{"compound": "amorphous phase of In-Ga-Zn-O with 4:2:3 cation stoichiometry", "system": "In atom (with a share of the trapped electrons; neighbours O at 2.18, 2.19, 2.20 and 2.30 Å; nearest metal In at 3.03 Å; 1.41 Å from the defect) at an O vacancy holding one H (charge -1; as H on metal; the missing O was bonded to 1 In, 1 Ga and 2 Zn; nearest metals In at 1.4 Å, In at 2.1 Å, In at 2.1 Å, Zn at 3.0 Å and Ga at 3.4 Å)", "method": "r2SCAN meta-GGA", "remark": "such values missed their lab check, which had only other elements; a learned potential made the glass; metals trap two of the electrons, and in HSE06 such forms are almost never as stable as charge +1; the sign means little, as η is near 1", "C_Q (e²qQ/h) of ¹¹⁵In [MHz]": -117, "EFG asymmetry parameter η": 0.96}